Simulation summary

With HSE06 on r²SCAN geometries, we obtain for an O atom (bonded to 3 Ga; 3.09 Å from the defect) at interstitial H (charge -1; as a hydroxyl; nearest metals Ga at 2.3 Å, Ga at 2.5 Å, Ga at 2.6 Å, Ga at 2.7 Å and Ga at 2.9 Å) in amorphous In-Ga-O with In:Ga = 1:5 (remark: such values missed their lab check; a learned potential made the glass; metals trap two of the electrons, and in HSE06 such forms are almost never as stable as charge +1; includes a lasting rearrangement of the glass) an oxygen-17 quadrupolar coupling C_Q of 4.75 MHz.
With r2SCAN, we obtain for an O atom (bonded to 2 In, 1 Ga and 1 Zn; 3.79 Å from the defect) at interstitial H (charge -1; as a hydroxyl; nearest metals In at 2.7 Å, In at 2.9 Å, Ga at 3.1 Å, Ga at 3.2 Å and In at 3.2 Å) in amorphous InGaZnO_x (In/Ga/Zn molar ratio 1/2/1) (remark: such values missed their lab check; a learned potential made the glass; metals trap two of the electrons, and in HSE06 such forms are almost never as stable as charge +1; includes a lasting rearrangement of the glass) an oxygen-17 quadrupolar coupling C_Q of -0.72 MHz and an EFG asymmetry parameter η of 0.27.
Calculations on an O atom (bonded to 1 Ga and 3 Zn; 3.41 Å from the defect) at an O vacancy (charge 0; the missing O was bonded to 2 Ga and 1 Zn; nearest metals Ga at 1.6 Å, Ga at 1.8 Å, Zn at 2.5 Å, Zn at 3.0 Å and Zn at 3.4 Å) in amorphous Ga-Zn-O with Ga:Zn = 1:5 with LAK on r²SCAN geometries (remark: such values missed their lab check; a learned potential made the glass) yield an oxygen-17 quadrupolar coupling C_Q of 2.66 MHz.
With HSE06 on r²SCAN geometries, we obtain for an O atom (bonded to 2 In and 1 Ga; 3.18 Å from the defect) at an O vacancy (charge 0; the missing O was bonded to 4 In; nearest metals In at 1.7 Å, In at 2.3 Å, In at 2.6 Å, In at 2.7 Å and Ga at 2.9 Å) in amorphous In-Ga oxide (In:Ga = 3:1) (remark: such values missed their lab check; a learned potential made the glass; it may ionize in a larger cell) an oxygen-17 quadrupolar coupling C_Q of 4.07 MHz.